Task: estimate the PBEsol on rescaled r2SCAN geometries result for cleavage on the (01-12) plane of SiC [P63mc] (4H polytype, a corrugated cut whose sides interlock by 0.10 Å, with C outermost on one side and Si on the other) (remark: not checked against measurements; may be of another magnetic state; may depend on the slab's thickness).
Answer: unrelaxed work of separation (both surfaces combined) 8.82 J m-2

Task: estimate the r2SCAN meta-GGA result for cleavage on the (10-14) plane of AlN [P63mc] (wurtzite structure, cut between atomic planes 0.38 Å apart, with Al outermost on both sides) (remark: not checked against measurements; may depend on the slab's thickness).
Answer: unrelaxed work of separation (both surfaces combined) 8.07 J m-2 and unrelaxed work of separation per bond broken 3.09 eV